* cubic cesium hexabromostannate(IV): HSE06@PBE calculated Eg^dir 2.369 eV
* CrH2 (space group Fm-3m), Hf substituting for Cr, 1 in 8: GGA-PBEsol (remark: not the ground state) density of states within about 0.4 eV of the Fermi energy 0.569 states/eV per atom, spin polarization near the Fermi level 12.97 %, largest atomic spin magnetic moment 1.318 Bohr magnetons
* BaSnS2, (010) film, about 12 Å thick, with Ca for the outermost Ba: GGA-PBEsol E_vac − E_CBM 2.66 eV
* Al6 Pt6 W1 (space group Cm), neutral Al monovacancy (site 1 of 4), 26-atom cell: GGA-PBE density of states within about 0.4 eV of the Fermi energy 0.413 states/eV per atom
* Ge1 O8 Si3 (space group P2/m), neutral Ge monovacancy, 48-atom cell: GGA-PBEsol (remark: doubtful: the moment doesn't fit the electron count, so bands are partly filled on this k-mesh) total magnetization of the cell 2.973 Bohr magnetons, largest atomic spin magnetic moment 0.299 Bohr magnetons
* Ca1 O1 Pb1 Sr2 (space group P4/mmm): WC volume per atom 25.4 Å3/atom
* Co1 Nb3 Ni7 (space group Cm): GGA-PBEsol (remark: doubtful: it includes the strain energy of another functional's geometry) alloy formation enthalpy from the C2/m parent compounds Nb3Co8 and Nb3Ni8 -6.484 meV per atom
* β-trisilicon tetranitride(0001) surface, 4.4 Å film: rVV10 IP 5.92 eV